DFT results

Compound & Theory & Stretched Al-H bond length in the TS geometry (bond breaking) [Å] & Absolute value of the transition-state imaginary frequency, frozen slab [cm-1] & net atomic Bader charges summed over the adsorbate in the transition state [e] & Zero-point energy contribution to the forward activation barrier [eV] \\
\hline
the reaction AlH3Cl* → AlH2Cl* + H* on Al/Cu-terminated η2-CuAl(001) (axes b < c < a) & rev-vdW-DF2 & 2.64 & 84 & -1.07 & -0.06 \\